Calculated properties

Task: estimate the PBEsol ΔSCF on r2SCAN+rVV10 geometries result for a C atom (in C6H15InN; bonded to 3 H and In) of reacted (3-dimethylaminopropyl)dimethylindium (split into C6H15InN (on Cu) and CH3 (on Cu)) on clean Cu(111) surface (1.14 nm⁻² coverage) (remark: its lab check passed, but had no case like this; other products may be lower).
Answer: core-level C 1s binding energy (from the Fermi level, calibrated to one measured line) 283.46 eV

Task: estimate the BEEF-vdW on rescaled rev-vdW-DF2 geometries result for Ni_Rh in Rh(100) (site depth 3.7 Å) (remark: the same calculation in rev-vdW-DF2 missed its lab check on pure metals).
Answer: substitution energy (Ni taken from ferromagnetic solid Ni, Rh returned to solid Rh) 0.23 eV

Task: estimate the PBEsol on rescaled r2SCAN geometries result for a self-supporting film (orientation (110), thickness 0.34 nm) of PtAl (space group P213) (6-atomic-layer slab, Al-terminated on both sides, unrelaxed spacing of 0.65 Å to the subsurface Al/Pt layer, T = 300 K, transport along [001]) (remark: not checked against measurements).
Answer: ballistic conductance per width 4.84 G₀/nm, ballistic conductance per cross-sectional area 1.09 ×10¹⁵ S/m², ratio to the bulk's ballistic conductance per area 5.21 and ratio to the bulk's conductivity (at the same constant relaxation time) 6.46

Task: estimate the r2SCAN+rVV10 result for ZrO2 (polar orthorhombic, No. 29) doped with Al on 6.25% of cation sites and F on 3.12% of anion sites (zero stress, single Zr30Al2O62F2 SQS, lowest-energy unconstrained switching path found, 32 f.u. reversed) (remark: not checked against measurements).
Answer: switching barrier 33.5 meV per formula unit

Q: What does scalar-relativistic r2SCAN give for an isolated neutral As–Au atom pair (lowest-energy state found, ratio of the interatomic potential to the unscreened nuclear repulsion) (remark: not checked against measurements)?
A: The screening function (0.35 Å apart) is 0.0835, the screening function (0.4 Å apart) is 0.0656, the screening function (0.45 Å apart) is 0.0521, the screening function (0.5 Å apart) is 0.0414, the screening function (0.6 Å apart) is 0.0260 and the screening function (0.7 Å apart) is 0.0171.

Q: What does HSE06 on r2SCAN+rVV10 geometries give for a 4-layer-thick MoSe2 nanosheet with AbA-CaC-BcB-CbC stacking order (stacking sequence read from the bottom up, capital letters denote anions) (remark: not checked against measurements)?
A: The mean electrostatic potential at layer 2's atoms minus layer 1's (from the bottom) is 54.3 mV, the mean electrostatic potential at layer 3's atoms minus layer 2's (from the bottom) is 47.1 mV and the mean electrostatic potential at layer 4's atoms minus layer 3's (from the bottom) is -7.3 mV.

Task: estimate the ωB97M-V//r2SCAN+rVV10 result for the reaction N-H* + HfCl4 → N-HfCl3* + HCl at a full inhibitor layer of 1,2-ethanedithiol (bound by ethanedithiol + NH2* → C2H5S2* + NH3; 3.4 per nm²), less one molecule per cell, on amorphous Si3N4 with 4.3 NH2 and 4.3 NH per nm² (1.16 nm² cell) (remark: not checked against measurements; its edge-sharing tetrahedra may be unusually reactive; one patch of a glass that a learned potential made; other bonds change too; the reference layer relaxed to a lower form; the slab has a lower form).
Answer: reaction energy (from the separated reactants to the adsorbed products) 0.14 eV and reaction energy (from the separated reactants to the separated products) 0.18 eV

Q: What does HSE06-D3(BJ)//r2SCAN+rVV10 give for the reaction O-H* + Mo(NMe2)4 → O-Mo(NMe2)3* + HNMe2 (with further changes of bonds; Mo(NMe2)4 = tetrakis(dimethylamido)molybdenum) on amorphous Ta2O5 with 4.7 OH per nm² (1.27 nm² cell) (remark: not checked against measurements; its electronic state is in doubt; one patch of a glass that a learned potential made; other bonds change too; the slab has a lower form)?
A: The reaction energy (from the separated reactants to the separated products) is -2.72 eV.

Task: estimate the HSE06 hybrid DFT result for interstitial Al in 2H-aluminium nitride (charge 0, spin 1/2, about Cs symmetry, nucleus: N with 4 Al at 1.87 to 1.89 Å, 1.89 Å from the atom with the most spin).
Answer: isotropic ¹⁴N hyperfine coupling a 25.2 MHz, axial ¹⁴N hyperfine coupling b (A∥ = a + 2b) 1.92 MHz, quadrupole coupling eQVzz/h of ¹⁴N 0.46 MHz, field-gradient asymmetry η 0.77, net spin on the atom (in its Voronoi cell) 0.050 electrons and net s spin on the atom (in its PAW sphere) 0.008 electrons

Q: What does HSE06 hybrid DFT give for Pd on the Hf site in polar orthorhombic hafnium dioxide (space group Pca21) (remark: less sure for a partly filled d or f shell; the host's gap may be too narrow)?
A: The transition level above valence band (+1/0) is 0.78 eV, the transition level below conduction band (+1/0) is 5.29 eV, the transition level above valence band (0/-1) is 1.96 eV, the transition level below conduction band (0/-1) is 4.12 eV, the transition level above valence band (-1/-2) is 2.83 eV and the transition level below conduction band (-1/-2) is 3.25 eV.

Task: estimate the r2SCAN meta-GGA result for an O atom (bonded to 1 In and 2 Ga; 3.45 Å from the defect) at an O vacancy (charge 0; the missing O was bonded to 1 In and 2 Ga; nearest metals Ga at 1.6 Å, Ga at 1.9 Å, In at 2.0 Å, Ga at 3.2 Å and In at 3.2 Å) in amorphous In-Ga mixed oxide with a molar In-to-Ga ratio of 3:1 (remark: such values missed their lab check; a learned potential made the glass).
Answer: quadrupole coupling C_Q of ¹⁷O 6.08 MHz and field-gradient asymmetry η 0.16

Task: estimate the optB88-vdW//rev-vdW-DF2 result for the reaction BH2N(CH3)2* → N(CH3)2* + BH2* on W(110) (remark: the same calculation in rev-vdW-DF2 missed its lab check; the barrier may be too low, as DFT didn't follow the whole path).
Answer: activation barrier from the adsorbed reactant 1.14 eV and energy of the transition state relative to the gas-phase reactant -1.44 eV

Task: estimate the HSE06-D3(BJ)//r2SCAN+rVV10 result for the reaction O-[C4H12NSi]* + Ta(NMe2)5 → O-Ta(NMe2)4* + [C4H12NSi]NMe2 (Ta(NMe2)5 = pentakis(dimethylamido)tantalum) at a full inhibitor layer of bis(dimethylamino)dimethylsilane (bound by SiMe2(NMe2)2 + H* → SiC4H12N* + C2H7N; 0.7 per nm²) on methylated amorphous SiO2 with 2.8 × 10¹⁴ Si-CH3/cm² and 1.4 × 10¹⁴ OH/cm² (SiOCH model) (1.45 nm² of surface per supercell) (remark: not checked against measurements; one patch of a glass that a learned potential made; the slab may have a lower form).
Answer: reaction energy (from the separated reactants to the adsorbed products) -0.61 eV and reaction energy (from the separated reactants to the separated products) -0.42 eV

Task: estimate the r2SCAN+rVV10 result for Ru(0001), with a quarter layer of O in hcp hollows (2×2), after adsorbing 11.9 Cl per nm² (1.01 nm² cell) (remark: a rebuilt layer, which a real surface needn't reach).
Answer: mean Bader charge before the modification (lifted surface Ru bonded to 5 Cl of the added atoms) 0.11 e, mean Bader charge after the modification (lifted surface Ru bonded to 5 Cl of the added atoms) 1.19 e, mean length of the intact back bonds to O, Ru before the modification (lifted surface Ru bonded to 5 Cl of the added atoms) 2.524 Å and mean length of the intact back bonds to O, Ru after the modification (lifted surface Ru bonded to 5 Cl of the added atoms) 2.620 Å

Q: What does scalar-relativistic r2SCAN give for an isolated neutral Mg–In atom pair (energetically most favorable electronic state identified)?
A: The energy of the next electron configuration found above the lowest (1.8 Å apart) is 0.31 eV, the energy of the next electron configuration found above the lowest (2 Å apart) is 0.06 eV, the energy of the next electron configuration found above the lowest (2.2 Å apart) is 0.42 eV, the energy of the next electron configuration found above the lowest (2.4 Å apart) is 0.74 eV, the energy of the next electron configuration found above the lowest (2.6 Å apart) is 0.71 eV and the energy of the next electron configuration found above the lowest (2.8 Å apart) is 0.50 eV.

Task: estimate the r2SCAN+rVV10 result for H2O adsorbate on TiN(111) with a mixed O/O-H termination (2:1) that completely fills the next-layer N sites (undissociated, 1.08 molecules/nm²) (remark: not checked against measurements; an idealized termination).
Answer: adsorption energy (negative if bound) -0.66 eV

Task: estimate the DFT-LDA result for a 4-layer stack of MoS2 in AbA BcB AbA BcB stacking (sites lettered from the bottom, anions in capitals) (remark: not checked against measurements).
Answer: valence band maximum relative to the vacuum above -5.473 eV and conduction band minimum relative to the vacuum above -4.615 eV

Task: estimate the HSE06 hybrid DFT result for wurtzite Al0.67Sc0.33N with Be on 12.5% of the cation sites and compensating vacancies on 4.17% of the N sites (stress-free, one quasi-random Al26Sc16Be6N46 cell) (remark: this method missed its lab check).
Answer: calculated band gap (counting any defect levels) 2.57 eV

Q: What does scalar-relativistic r2SCAN give for an isolated pair of neutral Cd and Re atoms (lowest electronic state found, spin-unrestricted)?
A: The expectation value of S² (2.6 Å apart) is 8.79 and the expectation value of S² (2.8 Å apart) is 8.79.

Task: estimate the rev-vdW-DF2 result for cyclic C(CHCH)CCHCHCHCH adsorbed on the Mo(321) surface.
Answer: net Bader charge on the adsorbate -2.25 e, work function change on adsorption (one adsorbate per 1.11 nm²) -0.50 eV and highest harmonic wavenumber of the adsorbate 3080 cm-1

Q: What does r2SCAN meta-GGA give for N on O's site with added H near the interface of amorphous HfO2 on amorphous InGaZn4O7 (2.7 Å into the amorphous InGaZn4O7 from interface 1) (remark: one site in one model; not checked against measurements)?
A: The binding energy (positive if bound) relative to a free H atom (charge 0 before and after) is 4.13 eV and the binding energy (positive if bound) relative to a free H atom (Fermi level at the CBM of amorphous InGaZn4O7) is 3.98 eV.

Task: estimate the RPBE on rescaled rev-vdW-DF2 geometries result for Zn_Rh in RhSi(011) (structure type MnP, Si termination, depth 0.8 Å) (b < a < c setting) (remark: the same calculation in rev-vdW-DF2 missed its lab check on pure metals).
Answer: substitution energy (Zn taken from solid Zn, Rh returned to solid Rh) 1.48 eV and segregation energy (from the like site 3.3 Å deep, negative if this site is favored) -0.37 eV

Q: What does PBEsol ΔSCF on HSE06 geometries give for an O atom (bonded to 3 Al at 1.72 to 1.86 Å; 5.9 Å into the amorphous Al2O3 from the interface) in a stack of Al2O3 on arsenic-terminated (001) GaAs (remark: atoms' shifts narrowly missed their lab check; one small model of the interface)?
A: The core-level O 1s binding-energy shift (relative to the mean line inside the amorphous Al2O3) is -0.01 eV, the initial-state part of the O 1s shift (relative to the mean line inside the amorphous Al2O3) is -0.07 eV and the final-state (screening) part of the O 1s shift (relative to the mean line inside the amorphous Al2O3) is 0.06 eV.

Q: What does spin-polarized r2SCAN+rVV10 on geometries relaxed without spin give for a shorted MIM structure with nickel-terminated NiAl(001) plates and a (001)-oriented P4mm BaTiO3 insulator (abrupt interfaces, CsCl-type NiAl strained to match a single-domain, BaO-terminated film of 17 cation planes) (remark: the same calculation in HSE06 missed its lab check)?
A: The electron barrier (interface that the polarization points away from) is 0.71 eV, the electron barrier (interface that the polarization points toward) is 0.45 eV, the hole barrier (interface that the polarization points away from) is 1.51 eV and the hole barrier (interface that the polarization points toward) is 1.77 eV.